1. a parallel bilayer of GaS with its upper layer shifted 1/6 of the cell's long diagonal from AbbA AbbA stacking, sites lettered from the bottom, anions in capitals, AbbA BccB is at 1/3: r2SCAN+rVV10 (remark: not checked against measurements) stacking energy relative to AbbA BccB 39.47 meV per unit cell, d_int (distance between the layers' facing atomic planes) 3.545 angstrom, potential step ΔV (upper minus lower vacuum) -1.0 mV
2. bilayer of GaSe-type In2SSe (Se-In-In-S from the bottom) on InSe with its upper layer shifted 5/12 of the cell's long diagonal from AbbA AbbA stacking, sites lettered from the bottom, anions in capitals, strained to a common lattice, AbbA BccB is at 1/3: r2SCAN+rVV10 (remark: not checked against measurements) stacking energy relative to AbbA BccB 9.97 meV per unit cell, d_int (distance between the layers' facing atomic planes) 3.214 angstrom, potential step ΔV (upper minus lower vacuum) -177.1 mV
3. intermediate state of parallel-stacked bilayer GaSe midway between the AbbA BccB and AbbA CaaC configurations, stacking order: bottom → top, anions: uppercase: LDA (remark: not checked against measurements) stacking energy relative to AbbA BccB 14.63 meV per unit cell, d_int (distance between the layers' facing atomic planes) 3.240 angstrom
4. parallel bilayer of InSe with its upper layer shifted 5/12 of the cell's long diagonal from AbbA AbbA stacking, at -2% biaxial strain, sites lettered from the bottom, anions in capitals, AbbA BccB is at 1/3: r2SCAN+rVV10 (remark: not checked against measurements) stacking energy relative to AbbA BccB 9.33 meV per unit cell, d_int (distance between the layers' facing atomic planes) 3.235 angstrom, potential step ΔV (upper minus lower vacuum) -3.5 mV